formula; space group; functional; volume [Å³/atom]
ordered Cd0.125Zn0.875Te; P3m1; hybrid DFT (HSE06); 29.8